DFT results

PET-MAD-S 1.6 (machine-learned potential) predicts that InB2Al4N7 (space group R3m) has a stiffness matrix element C11 of 226.5 GPa, a stiffness matrix element C12 of 269.9 GPa, a stiffness matrix element C13 of 90.87 GPa, a stiffness matrix element C33 of 562.5 GPa and a stiffness matrix element C44 of 79.78 GPa.
MACE-MPA-0 (machine-learned potential) gives intermetallic VCu (space group P4/mmm) a stiffness matrix element C11 of 233.3 GPa, a stiffness matrix element C12 of 79.10 GPa, a stiffness matrix element C13 of 114.2 GPa, a stiffness matrix element C33 of 224.2 GPa and a stiffness matrix element C44 of 107.4 GPa.